Q: What does DFT-r2SCAN give for Rh$_3$Co$_5$ in I$\bar{4}$m2, #119?
A: The net spin moment is 1.61 μ_B/atom.